{"formula": "Ba3Sr9Bi4Br12", "sg": "Pmmm", "xc": "HSE06", "theoretical E_g^dir [eV]": 1.72, "theoretical band gap in the presence of spin-orbit coupling [eV]": 1.36, "crystal density [g cm⁻³]": 4.35, "signed distance to the hull of all other phases (positive above) [meV/atom]": 49}
{"formula": "Be3CdSe8Zn4", "sg": "#1", "xc": "HSE06", "theoretical E_g^dir [eV]": 2.94}